Q: What does PBEsol give for SnZnTe2 in Cm?
A: The average DOS within approximately ±0.2 eV of the Fermi level is 0.237 states/eV per atom, the average vF is 7.832 10⁵ m/s, the shear modulus (VRH average) is 20.44 GPa, the E_Hill is 53.34 GPa, the Poisson's ratio νH in the Hill approximation is 0.305 and the vL (polycrystal) is 3.312 km/s.

Q: What does LDA give for hexagonal Zr2N2S in P63/mmc (+0.75% shear, axes [1-100] and [11-20])?
A: The εs is 21.8.

Q: What does PBE0 give for monoclinic ScTaO4 in P21?
A: The computed band gap is 5.38 eV.

Task: estimate the revPBE result for rhombohedral NbTaCSi in R3m.
Answer: average DOS within approximately ±0.2 eV of the Fermi level 0.669 states/eV per atom and average vF 5.000 10⁵ m/s